Simulation summary

InAl2P2As [P3m1] by DFT-LDA → average electron effective mass 0.34 m₀
Fr2GeCl4 [I4/mmm] by r²SCAN+SOC → average electron effective mass 0.26 m₀
Hf2Se4IBr3 [P1] by r²SCAN+D3(BJ)-ATM → average electron effective mass 0.64 m₀
Cd3Mg3S4Se2 [P3m1] by HSE06 hybrid DFT → average electron effective mass 0.21 m₀
AgZn2GaTe4 [I-42m] by r2SCAN meta-GGA → average electron effective mass 0.10 m₀
MgZrTiO5 [Cmc21] by mBEEF → average electron effective mass 2.53 m₀
AgGaSiSe4 [I-4] by r2SCAN meta-GGA → average electron effective mass 0.22 m₀
K2ThSnSeS3 [Pm] by r²SCAN+D3(BJ)-ATM → average electron effective mass 0.86 m₀
Ba4Mg2BiAsSb2 [Pm] by HSE06 hybrid DFT → average electron effective mass 0.41 m₀
Be2Mg2SeTe3 [R3m] by MS1 → average electron effective mass 0.39 m₀
AgH2N [P-421m] by MVS → average electron effective mass 0.21 m₀
BaCaPF [P4/nmm] by r²SCAN+SOC → average electron effective mass 1.08 m₀